1. ZnAl2S4 (Fd-3m), neutral Zn vacancy, 28-atom cell: DFT-LDA (remark: doubtful) net spin moment of the cell 0.405 μB, largest spin moment on one atom 0.046 μB
2. Bi2Se3, two-dimensional crystal: PBEsol+D3(BJ) ionization potential 6.0 eV